DFT results

Within r²SCAN+rVV10, a Hf2Ba3K2O5ClF5(0 0 1) slab (#129) is found to have a CBM depth below vacuum (semi-local functional) of 3.70 eV and an E_vac − E_VBM (semilocal DFT) of 7.32 eV. Within r²SCAN+U, a Ca2SrN2(3 1 0) slab (#60) is found to have a surface formation energy of 0.9 J/m^2. Within hybrid DFT (HSE06), La2SrO4 (#166) is found to have a calculated minimum vertical gap between the valence and conduction bands of 5.40 eV. a MnCuS2(1 1 1) slab (#122) was studied in DFT (r2SCAN), where its surface formation energy equals 0.6 J/m^2.